[MS2] SnPb2Si3C4Ge2 (P1) (remark: doubtful: it includes the strain energy of another functional's geometry): formation energy referenced to the Cm phases of Sn3Si3C4Ge2 and Pb3Si3C4Ge2 = -8.871 meV per atom